Calculated properties

Within HSE06 (relaxed in HSE06), one added water molecule (whole or as two hydroxyls) in amorphous In-Zn oxide (In:Zn = 2:1) (at a site beside a void where it rests at charge 0 as two hydroxyls, with O bonded to In at 2.20 Å, In at 2.31 Å, In at 2.40 Å, and O bonded to Zn at 2.02 Å, In at 2.26 Å, Fermi level at the conduction band minimum, against water vapour) (remark: a learned potential made the glass; not checked against measurements, and a related check on crystals missed; without dispersion; one site in one model) is found to have a defect formation energy, q = 0 of -1.22 eV. CH3N adsorbed on Si/Ti-terminated C54-TiSi2(131) (axes a < b < c) was studied in RPBE//rev-vdW-DF2 (remark: the same calculation in rev-vdW-DF2 missed its lab check), where its E_form (ref. CH4(g), NH3(g), H2(g)) equals 0.35 eV. one F atom replacing one O atom in a-InGaZnO4 (relative to half a molecule each of F2 and O2, electron chemical potential at the CBM, O site with original nearest neighbours Ga at 1.85, 1.86 Å and Zn at 2.11 Å) was studied in DD-PBE0 (remark: a learned potential made the glass; not checked against measurements; one site in one model), where its defect formation energy, q = +1 equals -0.70 eV. Within RPBE//rev-vdW-DF2, SiF2CH3 on Mo(110) (remark: the same calculation in rev-vdW-DF2 missed its lab check) is found to have an E_form using CH4, SiH4, HF and H2 gases as references of -2.53 eV. amorphous gallium zinc oxide (Ga:Zn = 1:2 in atomic ratio) with interstitial oxygen (site of a peroxide dumbbell at defect charge 0, one O lying 1.89 Å from Ga and 1.98 Å from Zn, its partner 1.96 and 1.98 Å from two Zn atoms, Fermi level at EC, half of one O2 molecule as reference) was studied in HISS (remark: a learned potential made the glass; not checked against measurements, and a related check on crystals missed; one site in one model), where its defect formation energy, q = 0 equals 0.57 eV and its defect formation energy, q = -2 equals -2.76 eV. Within r2SCAN+rVV10//rev-vdW-DF2, CCCCC adsorbed on Rh(111) (remark: the same calculation in rev-vdW-DF2 missed its lab check; the slab's lower magnetic state isn't used) is found to have an E_f (vs. CH4(g), H2(g)) of 9.12 eV. Within DFT (r2SCAN), an interstitial O2 molecule in amorphous In-Ga-Zn oxide (In:Ga:Zn = 5:1:3) (at a site beside a void where it rests at charge 0 as a triplet O2 molecule, with O bonded to Zn at 2.47 Å, In at 2.64 Å, and O bonded to Zn at 2.40 Å, Fermi level at the conduction band minimum, against O2 gas) (remark: a learned potential made the glass; not checked against measurements, and a related check on crystals missed; without dispersion; one site in one model) is found to have a defect formation energy, q = 0 of 1.26 eV. Within DD-PBE0, N on O's site in amorphous In-Ga-Zn oxide (In:Ga:Zn = 2:1:1) (at an O site originally bonded to Zn at 1.97 Å, In at 2.16 Å, In at 2.18 Å, In at 2.26 Å, Fermi level at the conduction band minimum, against ½N2 and ½O2) (remark: a learned potential made the glass; not checked against measurements, and a related check on crystals missed; one site in one model) is found to have a defect formation energy, q = +1 of 6.34 eV and a defect formation energy, q = -1 of 3.71 eV.